Simulation summary

bond-breaking step H2O* → OH* + hydrogen adatom on molybdenum (110) with a preadsorbed N(CH3)2 density of 4.5 nm⁻², 1.12 nm² surface supercell by harmonic transition-state theory on optB88-vdW//rev-vdW-DF2 (remark: the same calculation in rev-vdW-DF2 missed its lab check on clean surfaces' barriers; the layer rearranges into a higher form than its reference, and a lower one may exist; any barrier to entering the layer is left out) => log10(sr) at 300 °C, with sr the reactive sticking coefficient without blocking by the layer -2.3